DFT results

We ran r2SCAN on Ce_Zn-doped Zn₂SnO₄ (P₄₁₂₂) at 3.12% Zn-site occupancy, 7.7×10²⁰ cm⁻³ (periodic supercell, dopant charge state q = 0, site next to 4 O, undoped r2SCAN cell parameters, SOC not included) (remark: not checked against measurements; the relaxation didn't fully converge) and found that its mean energy of the third-lowest majority-spin Ce f level in the conduction band (above the valence band edge) is 4.54 eV, its bottom of the third-lowest majority-spin Ce f level in the conduction band (above the valence band edge) is 4.31 eV, its top of the third-lowest majority-spin Ce f level in the conduction band (above the valence band edge) is 4.69 eV, its filling of the third-lowest majority-spin Ce f level in the conduction band is 0.0 % and its share on Ce of the third-lowest majority-spin Ce f level in the conduction band is 85 %.
We ran TASK on r²SCAN geometries on InGaZnO₄ (R3m) with [Ce_Ga] = 7.7×10²⁰ cm⁻³ (6.25% of all Ga sites) (periodically doped crystal, Ga and Zn segregated by layer, neutral dopants, cell held at the pristine r2SCAN size and shape, no spin-orbit interaction) (remark: not checked against measurements; its carriers are neither clearly free nor bound) and found that its mean energy of the third-lowest majority-spin Ce f level in the conduction band (above the valence band edge) is 4.68 eV, its bottom of the third-lowest majority-spin Ce f level in the conduction band (above the valence band edge) is 4.68 eV, its top of the third-lowest majority-spin Ce f level in the conduction band (above the valence band edge) is 4.69 eV, its filling of the third-lowest majority-spin Ce f level in the conduction band is 0.0 % and its share on Ce of the third-lowest majority-spin Ce f level in the conduction band is 97 %.